We ran revPBE on Mn (Im-3m, No. 229) (remark: not the ground state) and found that its DOS near E_F (about ±0.2 eV) is 2.023 states/eV per atom, its ⟨v_F⟩ is 2.582 10⁵ m/s, its spin polarisation near the Fermi level is 57.37 % and its largest local magnetic moment (spin contribution) is 0.882 μ_B. As measured, Mn (γ) has an ordered moment of 2.4 μB (for Mn, antiferromagnetic).
When a freestanding sheet of TaTe2 is calculated with GGA-PBE (remark: doubtful), the DOS near E_F (about ±0.2 eV) is 0.693 states/eV per atom.
When Ru5Nb3MoTi (Pm, No. 6) is calculated with r²SCAN, the DOS near E_F (about ±0.2 eV) is 0.622 states/eV per atom.
We ran GFN1-xTB (tight binding) on ZrWSe4 (P3m1, No. 156) (using the WPtSe4 cell parameters) and found that its DOS near E_F (about ±0.2 eV) is 0.506 states/eV per atom.